Calculated properties

Task: estimate the transition-state theory with Eckart tunneling on CCSD(T)//ωB97X-D3(BJ) result for the gas-phase protolysis SiH2(N(CH3)2)(NH2) + NH3 → SiH(N(CH3)2)(NH2)2 + H2 (remark: the same calculation in ωB97M-V missed its lab check on rates).
Answer: log10 of the rate constant in cm³ molecule⁻¹ s⁻¹ (100 °C, high-pressure limit) -33.8, log10 of the rate constant in cm³ molecule⁻¹ s⁻¹ (200 °C, high-pressure limit) -29.8, log10 of the rate constant in cm³ molecule⁻¹ s⁻¹ (300 °C, high-pressure limit) -27.2 and log10 of the rate constant in cm³ molecule⁻¹ s⁻¹ (400 °C, high-pressure limit) -25.2

Task: estimate the rev-vdW-DF2 result for the band of the antisymmetric deformation of CH3 bonded to Hf (2 modes per cell) at the reacting site after the step O-H* + HfCp2Me2 → O-Hf(C5H5)2Me* + CH4 on (101)-oriented alpha-cristobalite SiO2 with 4.9 Q3 Si-OH surface sites per nm² (A_cell = 1.6 nm²) (remark: not checked against measurements; the product may have lower forms).
Answer: infrared intensity (per cell, field normal to the surface) 2.6 km/mol

Q: What does r2SCAN+rVV10 give for the reaction WF5* → WF4* + F* (further dissociation; following WF6 → WF5* + F*; the grafted W is bonded to four Ta of the surface) on clean tantalum (110) surface (lateral cell area of 1.23 nm²) (remark: not checked against measurements; the starting surface has a lower form)?
A: The reverse barrier is 1.19 eV.

Task: estimate the harmonic transition-state theory on RPBE//rev-vdW-DF2 result for the reaction Ir(MeCp)(chd)* + O* → Ir(cyclo[C(CH2)CHCHCHCH])(chd)* + OH* on Ir(211) precovered with 7.7 O per nm² (1.82 nm² cell, chd: 1,3-cyclohexadiene) (remark: an adsorbate's ring lies on the surface, and has nearly left its metal; an adsorbed state may be short-lived; the barrier may be too low, as DFT didn't follow the whole path; may be too fast, as any rise to the separated fragments isn't counted).
Answer: log10 of the forward rate constant in s⁻¹ (200 °C, per site at unit coverages) 3.1, log10 of the forward rate constant in s⁻¹ (300 °C, per site at unit coverages) 4.7 and log10 of the forward rate constant in s⁻¹ (400 °C, per site at unit coverages) 5.8

Task: estimate the rev-vdW-DF2 result for TaBr5 adsorbed on Si-terminated TaSi2(10-12) precovered with 6.5 Br per nm² (1.53 nm² cell).
Answer: net Bader charge on the adsorbate 0.00 e, work function change on adsorption -0.20 eV and highest harmonic wavenumber of the adsorbate 278 cm-1

Q: What does r²SCAN give for interstitial C next to interstitial O in 4H-SiC (space group P63mc) (net spin 1 μB at charge -1 and 0 μB at charge -2) (remark: such barriers missed their lab check, and real ones can be far lower)?
A: The classical capture barrier from the configuration-coordinate curves (electron capture at charge -1) is 0.26 eV, the Marcus capture barrier (electron capture at charge -1) is 0.14 eV and the Marcus capture barrier (hole capture at charge -2) is 1.44 eV.

Q: What does GGA-PBEsol give for amorphous Mo36Si24O40 (melt-quenched) (remark: its elements have begun to separate, so it may depend on the cell's size; a learned potential made the glass)?
A: The typical distance from Si to the nearest Si is 2.92 Å, the typical distance from Si to the nearest Mo is 2.59 Å, the typical distance from Si to the nearest O is 1.64 Å, the typical distance from Mo to the nearest Mo is 2.53 Å, the typical distance from Mo to the nearest O is 2.12 Å and the typical distance from O to the nearest O is 2.57 Å.

Task: estimate the rev-vdW-DF2 on r2SCAN+rVV10 geometries result for one triplet O2 molecule in Y2Si2O7 in non-crystalline form (at one cell's bottleneck, in a ring of 2 Y, 4 Si and 6 O atoms, centred 1.34 Å from the nearest atom of the undisturbed glass, closest contact O to O 2.39 Å) (remark: not checked against measurements; a learned potential made the glass; bonds of the glass change; the search can miss sites where the gas takes an electron or reacts; a lower path may be missing).
Answer: barrier to permeation (highest point of the easiest path through the glass, relative to the free gas) 2.40 eV and barrier to diffusion (highest point of the easiest path through the glass, relative to the lowest site) 2.15 eV

Task: estimate the r2SCAN (VASP) result for platinum on a silver site at a coherent twin boundary (CTB) on (111) in Ag (space group #225).
Answer: relaxation volume (far from the fault) -8.4 Å³

Task: estimate the HSE06 result for an Al vacancy near the interface of Si3N4 on the polar faces of Al0.25Ga0.75N (3.9 Å into the Al0.25Ga0.75N from interface 2, the N face, (000-1), of Al0.25Ga0.75N against Si3N4, at a site bonded to 4 N) (remark: one site in one model; the defect moves or rebonds away from this site; this method missed its lab check).
Answer: effective correlation energy U (charge +2) -0.16 eV and effective correlation energy U (charge +1) 0.12 eV

Task: estimate the RPBE on rescaled r2SCAN geometries result for the C-C pair (interstitial C) in Co (space group Fm-3m) (108-site supercell, 3.72 Å apart, sharing 1 host neighbour, each C beside 6 Co) (remark: not checked against measurements).
Answer: binding energy (positive if they attract) -0.106 eV

Task: estimate the r²SCAN result for a Si vacancy with N in place of C beside it near the interface of SiO2 on the polar faces of 4H-SiC (3.2 Å from the SiO2/4H-SiC(0001) Si-face interface (interface 1), on the 4H-SiC side) (remark: one site in one model; not checked against measurements).
Answer: passivation reaction energy (negative if exothermic) exchanging atoms with N2 molecules and graphite (Fermi level at mid-gap of 4H-SiC) -3.01 eV